First-principles data

Task: estimate the r2SCAN result for an Al2Os(101) slab [I4/mmm] (film 8.9 angstroms in thickness).
Answer: workfunction 4.5 eV

Task: estimate the r2SCAN result for a (11-20) film of Ba2AgSi (about 9 Å thick (on the ordered crystal's own axes)).
Answer: workfunction 2.4 eV

Task: estimate the WC result for the (10-11) surface of Ba3Sr2In4 [P-3m1] (18.4 Å film).
Answer: workfunction 1.2 eV

Q: What does r2SCAN+D3(BJ)+SOC give for a PdPtZrMg(110) slab [F-43m] (film 11.4 angstroms in thickness)?
A: The workfunction is 4.0 eV.

Q: What does BEEF-vdW give for a Sn2Co2Ca(101) slab [I4/mmm] (film 11.7 angstroms in thickness)?
A: The workfunction is 4.3 eV.

Task: estimate the PBEsol result for the (10-10) surface of calcium-intercalated graphite (CaC6) (film 3.7 angstroms in thickness).
Answer: workfunction 4.6 eV

Task: estimate the r2SCAN+rVV10 result for an Al4Co2Ir(0001) slab [R-3m] (film 19.4 angstroms in thickness).
Answer: workfunction 4.7 eV

Task: estimate the v2-sregTM result for the (110) surface of VMo [Fd-3m] (17.2 Å film).
Answer: workfunction 4.8 eV

Task: estimate the PBEsol result for a pentavanadium trisilicide(101) slab [I4/mcm] (film 8.4 angstroms in thickness).
Answer: workfunction 4.4 eV

Task: estimate the PBEsol result for a Hf3N(10-10) slab [R-3c] (film 8.0 angstroms in thickness).
Answer: workfunction 3.3 eV

Q: What does r2SCAN give for the (100) surface of Nb4CrN5 [I4/m] (13.7 Å film) (remark: doubtful)?
A: The workfunction is 3.3 eV.

Task: estimate the r2SCAN result for a SnSr4P(101) slab [P4/mmm] (film 8.7 angstroms in thickness).
Answer: workfunction 1.9 eV

Q: What does HISS give for a PdTaTiHf(110) slab [P4mm] (film 4.6 angstroms in thickness)?
A: The workfunction is 4.0 eV.

Q: What does BEEF-vdW give for a PtBa2Si(11-20) slab [R3m] (film 6.5 angstroms in thickness)?
A: The workfunction is 2.8 eV.

Task: estimate the r2SCAN result for a Sn2Ni2ScLa(10-10) slab [P-3m1] (film 11.5 angstroms in thickness).
Answer: workfunction 4.6 eV

Q: What does HSE06 give for a Rh2Ir(001) slab [I4_1/amd] (film 17.1 angstroms in thickness)?
A: The workfunction is 5.5 eV.